Simulation summary

When Zr on Hf's site next to interstitial O in monoclinic HfO2 in P21/c (charge +1, spin 1/2, about C1 symmetry, nucleus: Hf with 7 O at 2.05 to 2.26 Å, 3.22 Å from the atom with the most spin) is calculated with HSE06 hybrid DFT (remark: this charge is never the stable one; the isotropic part lacks core polarization), the A_iso(¹⁷⁷Hf) is -5.48 MHz and the axial part (A∥ − A_iso)/2 of the ¹⁷⁷Hf hyperfine tensor is 0.37 MHz.
We ran r²SCAN on HSE06 geometries on Sc on Hf's site next to Ta on Hf's site in HfZrO4 in Pc (polar orthorhombic phase, Hf and Zr in alternate (001) planes, charge +1, spin 1/2, about C1 symmetry, nucleus: Hf with 7 O at 2.04 to 2.25 Å, 2.25 Å from the atom with the most spin) (remark: the isotropic part lacks core polarization) and found that its A_iso(¹⁷⁷Hf) is -15.0 MHz and its axial part (A∥ − A_iso)/2 of the ¹⁷⁷Hf hyperfine tensor is -0.50 MHz.
We ran HSE06 hybrid DFT on a V_Si-Ti_Hf pair in zircon-type HfSiO4 (charge -1, spin 1/2, about C2v symmetry, nucleus: Hf with 8 O at 2.10 to 2.26 Å, 4.78 Å from the atom with the most spin, mean of 2 alike) (remark: the isotropic part lacks core polarization) and found that its A_iso(¹⁷⁷Hf) is -0.71 MHz and its axial part (A∥ − A_iso)/2 of the ¹⁷⁷Hf hyperfine tensor is -0.03 MHz.